{"formula": "SrCa3Zn2W2O12", "sg": "#1", "xc": "RPBE", "remark": "doubtful: it includes the strain energy of another functional's geometry", "energy of mixing from Sr2ZnWO6 and Ca2ZnWO6 in the P21/c structure [meV/atom]": 6.424}